| crystal | symmetry | theory | remark | result |
|---|---|---|---|---|
| SrGaTlS4 | P4/nbm | r2SCAN | - | crystallographic density Dx 4.638 g/cc; mean NN distance 2.489 Å; unit-cell edge length a 7.467 Å; c 6.292 Å; average nearest-neighbor distance at the 4-coordinate Tl site 2.511 Å |
| trigonal Sn2TiVC4 | P3m1, No. 156 | PBEsol+DMFT | - | largest persistent d-electron local moment in the paramagnet 0.287 Bohr magnetons; largest instantaneous d-shell magnetic moment 1.719 Bohr magnetons; ratio of the quasiparticle effective mass to the band mass 1.205 |
| cubic PtZnAs | F-43m, No. 216 | HSE06 | without LO-TO splitting | top zone-centre optical mode 162 1/cm |
| rhombohedral Rb4STe | R-3m, No. 166 | PBEsol | - | heat of formation -0.99 eV per atom |